Computed values

PET-OMat-S (machine-learned potential) run on Ti4Ir2Co (R-3m) (remark: without LO-TO splitting) finished: highest phonon wavenumber at q = 0 (without LO–TO splitting) = 265 cm-1